Computed values

Crystal; Symmetry; Theory; Result
monoclinic Yb5Re2O12 (ytterbium rhenium oxide); C2/m, no. 12; r²SCAN; "electrons per atom (filled shells, Yb 5d) 1.1; band centre from the Fermi level (filled shells, Yb 5d) -4.34 eV; electrons per atom (filled shells, Yb 4f) 13.2; band centre from the Fermi level (filled shells, Yb 4f) -1.75 eV; electrons per atom (filled shells, Re 5d) 4.4; band centre from the Fermi level (filled shells, Re 5d) -5.52 eV"
V7Ni6; R-3m; r²SCAN; net magnetic moment 0.00 μB per atom
orthorhombic intermetallic BaAlBi2; Cmcm, no. 63; r2SCAN+rVV10; "unscreened plasma energy of free electrons 4.20 eV; least unscreened plasma energy over polarisations 1.51 eV; lowest plasmon 10.58 eV; sunlight absorbed by an opaque piece 49 %; daylight through a 10 nm film 25 %; width of hyperbolic range 0.44 eV"
cubic intermetallic TiCu4Sn; F-43m, no. 216; r2SCAN + SOC; orbital moments (spins along a, Ti) -0.019 μB